Simulation summary

Formula; Symmetry; Case; Method; Remark; Mean distance to the closest neighbouring atom [Å]; Film thickness measured between the outermost atomic centers [Å]; Shortest nearest-neighbor distance [Å]
titanium disulphide(110); I-42d; 9.6 Å thick film; DFT (PBEsol); doubtful: the cells may differ in a second way, such as a distortion that only some of them made, so their differences needn't come from the stated change; 2.242; 7.950; 2.205